Calculated properties

[GGA-PBEsol] hydroxylated monoclinic HfO2(-111), with 2.3 terminal OH and 2.3 bridging OH per nm², band of the Hf-O stretch of OH bonded to Hf (mixed with the motion of the slab's own bonds; one mode per cell) at the reacting site before the step O-H* + ZnEt2 → O-ZnEt* + C2H6, 1.3 nm² cell: mean length of the stretching bonds = 2.049 Å
[GGA-PBEsol] otherwise hydrogen-terminated Si(110) surface, band of the Si-H stretch of SiH bonded to three Si (2 modes per cell) at the reacting site after the step Cl* + H* → HCl(g) (at two bonded surface atoms (Si-Cl and Ge-H)), cell covering 1.3 square nanometres (remark: the product may have lower forms): mean length of the stretching bonds = 1.509 Å
[rev-vdW-DF2] OH-terminated α-Al2O3(0001) with 15.3 bridging OH nm⁻², band of the O-H stretch of OH bonded to two Al (the lower in wavenumber of 2 such; 2 modes per cell) at the reacting site before the step O-H* + Hf(OMe)4 → O-Hf(OMe)3* + MeOH, cell covering 1.4 square nanometres: mean length of the stretching bonds = 0.972 Å
[r2SCAN+rVV10] pristine Cu(111), band of the antisymmetric C-H stretch of CH3 bonded to C (the higher in wavenumber of 2 such; one mode per cell) at the reacting site after the step EtSH → SEt* + H* (EtSH dissociates at a bond to H), cell covering 0.9 square nanometres (remark: the product may have lower forms): mean length of the stretching bonds = 1.093 Å, Cartesian force constant between the bond's two atoms (along the bond) = 29.9 eV/Å²
[GGA-PBEsol] Q³ α-cristobalite SiO2(101) surface (4.9 SiOH nm⁻²), band of the antisymmetric Hf-Cl stretch of Cl bonded to Hf (one mode per cell) at the reacting site before the step O-HfCl3* + H2S → O-HfCl2(SH)* + HCl (earlier: HfCl4 binds at O-H and loses Cl as HCl), cell covering 1.6 square nanometres: mean length of the stretching bonds = 2.369 Å
[rev-vdW-DF2] pristine Ru(0001), band of the Ru-O stretch of O bonded to Mo and Ru (the lower in wavenumber of 2 such; one mode per cell) at the reacting site after the step MoO2Cl2 → MoO2Cl* + Cl*, cell covering 1.0 square nanometres (remark: the product may have lower forms): mean length of the stretching bonds = 2.087 Å
[GGA-PBEsol] hydroxylated m-ZrO2(-111) (per nm²: 2.3 terminal OH, 2.3 μ-OH, 2.3 H2O), band of the Zr-O stretch of OH bonded to Zr (3 modes per cell), cell covering 1.3 square nanometres: mean length of the stretching bonds = 2.123 Å
[GGA-PBEsol] β-Si3N4(0001) surface terminated with 6.0 NH2 and 6.0 NH per nm², band of the N-H stretch of weakly hydrogen-bonded NH bonded to two Si (one mode per cell) at the reacting site after the step N-H* + SiH3(NiPr2) → N-SiH3* + HNiPr2, cell covering 1.5 square nanometres (remark: the product may have lower forms): mean length of the stretching bonds = 1.034 Å
[rev-vdW-DF2] otherwise H-terminated Si0.25Ge0.75(001)-(2×1), band of the antisymmetric Si-H stretch of SiH3 bonded to Si (4 modes per cell) at the reacting site after the step Si2H6(g) → SiH3* + SiH3* (at the two atoms of one dimer (bare Si and bare Si)), cell covering 2.5 square nanometres (remark: the product may have lower forms): mean length of the stretching bonds = 1.497 Å
[GGA-PBEsol] AlN(10-10), with one NH2 on each top Al and one H on each top N, band of the N-H stretch of NH bonded to Al and Hf (one mode per cell) at the reacting site after the step N-H* + Hf(NMe2)4 → N-Hf(NMe2)3* + HNMe2, 0.9 nm² cell (remark: the product may have lower forms): mean length of the stretching bonds = 1.035 Å
[rev-vdW-DF2] hydroxylated wurtzite ZnO(0001), with 5.6 bridging OH per nm², band of the antisymmetric C-H stretch of CH3 bonded to Si (6 modes per cell) at the reacting site after the step O-H* + SiMe3(NMe2) → O-SiMe3* + HNMe2, 1.1 nm² cell (remark: the slab has an unscreened polarization field; the product may have lower forms): mean length of the stretching bonds = 1.104 Å
[GGA-PBEsol] Ge(100)-2×1 saturated with one OH and one H per dimer (OH groups aligned on one side of the row), band of the Ge-O stretch of OH bonded to Ge (2 modes per cell) at the reacting site before the step O-H* + Hf(NEtMe)4 → O-Hf(NEtMe)3* + HNEtMe, cell covering 1.3 square nanometres: mean length of the stretching bonds = 1.807 Å